Simulation summary

Task: estimate the r2SCAN+rVV10 result for a vacuum-separated Hf0.5Zr0.5O2 (100) slab containing 8 cation planes and constructed from the tetragonal structure (space group P42/nmc) (alternating Hf/Zr planes, NH replacing O at a coverage of 3 per 37 Å² per side, indexed to a 3.6 × 3.6 × 5.2 Å cell) (remark: not checked against measurements; it may have no barrier to the lower form; only metastable).
Answer: average cation Bader charge in cation layer 1 from the surface (averaged over both surfaces) 2.52 e, average cation Bader charge in cation layer 2 from the surface (averaged over both surfaces) 2.61 e, average cation Bader charge in cation layer 3 from the surface (averaged over both surfaces) 2.66 e and average cation Bader charge in cation layer 4 from the surface (averaged over both surfaces) 2.68 e

Task: estimate the r2SCAN+rVV10 result for an unsupported (111) nanosheet comprising 5 cationic layers of orthorhombic Pca21-HfO2 (polar axis along c, each face with 1 extra O in peroxide form per 45 Å² surface cell) (remark: not checked against measurements).
Answer: avg. cation Bader charge, cation layer no. 1 from positive polar face 2.65 e, avg. cation Bader charge, cation layer no. 2 from positive polar face 2.66 e, avg. cation Bader charge, cation layer no. 3 from positive polar face 2.67 e, avg. cation Bader charge, cation layer no. 4 from positive polar face 2.67 e and avg. cation Bader charge, cation layer no. 5 from positive polar face 2.65 e

Q: What does r2SCAN+rVV10 give for an unsupported (111) nanosheet comprising 5 cationic layers of orthorhombic Pca21-ZrO2 (polar axis ∥ c, H2O adsorbed on both sides (3 per side per 46 Å² cell), the positive side losing 1 H⁺ per cell to the negative side) (remark: not checked against measurements)?
A: The avg. cation Bader charge, cation layer no. 1 from positive polar face is 2.67 e, the avg. cation Bader charge, cation layer no. 2 from positive polar face is 2.68 e, the avg. cation Bader charge, cation layer no. 3 from positive polar face is 2.68 e, the avg. cation Bader charge, cation layer no. 4 from positive polar face is 2.68 e and the avg. cation Bader charge, cation layer no. 5 from positive polar face is 2.68 e.

Task: estimate the r2SCAN+rVV10 result for a freestanding corundum-type Al2O3 (α phase, R-3c) nanosheet with (10-10) faces and a thickness of 13 cation layers (Miller indices referred to a 4.8 × 4.8 × 13.0 Å cell, clean surface) (remark: not checked against measurements).
Answer: average cation Bader charge in cation layer 1 from the surface (averaged over both surfaces) 2.49 e, average cation Bader charge in cation layer 2 from the surface (averaged over both surfaces) 2.51 e, average cation Bader charge in cation layer 3 from the surface (averaged over both surfaces) 2.51 e, average cation Bader charge in cation layer 4 from the surface (averaged over both surfaces) 2.52 e, average cation Bader charge in cation layer 5 from the surface (averaged over both surfaces) 2.52 e and average cation Bader charge in cation layer 6 from the surface (averaged over both surfaces) 2.52 e

Task: estimate the r2SCAN+rVV10 result for a free-standing brookite TiO2(001) slab with 6 cation layers (Miller indices referred to a 9.2 × 5.4 × 5.1 Å cell, 1 NH3 adsorbed per 50 Å² surface cell on each side) (remark: not checked against measurements).
Answer: average cation Bader charge in cation layer 1 from the surface (averaged over both surfaces) 2.28 e, average cation Bader charge in cation layer 2 from the surface (averaged over both surfaces) 2.34 e and average cation Bader charge in cation layer 3 from the surface (averaged over both surfaces) 2.35 e

Q: What does r2SCAN+rVV10 give for free-standing wz-AlN(0001) (bulk space group P6_3mc, thickness of 6 cation layers) (3 each of Cl⁻ and H⁺ adsorbed on the positive and negative surfaces, respectively, per 2×2 cell of 33 Å²) (remark: not checked against measurements)?
A: The avg. cation Bader charge, cation layer no. 1 from positive polar face is 2.41 e, the avg. cation Bader charge, cation layer no. 2 from positive polar face is 2.41 e, the avg. cation Bader charge, cation layer no. 3 from positive polar face is 2.41 e, the avg. cation Bader charge, cation layer no. 4 from positive polar face is 2.41 e, the avg. cation Bader charge, cation layer no. 5 from positive polar face is 2.41 e and the avg. cation Bader charge, cation layer no. 6 from positive polar face is 2.41 e.

Task: estimate the r2SCAN+rVV10 result for a (010)-oriented freestanding β-Ga2O3 (C2/m) film 10 cation layers thick (Miller indices referred to a 12.2 × 3.0 × 5.8 Å cell, 3 HF adsorbed per 69 Å² surface cell on each side) (remark: not checked against measurements).
Answer: average cation Bader charge in cation layer 1 from the surface (averaged over both surfaces) 1.95 e, average cation Bader charge in cation layer 2 from the surface (averaged over both surfaces) 1.96 e, average cation Bader charge in cation layer 3 from the surface (averaged over both surfaces) 1.95 e, average cation Bader charge in cation layer 4 from the surface (averaged over both surfaces) 1.96 e and average cation Bader charge in cation layer 5 from the surface (averaged over both surfaces) 1.95 e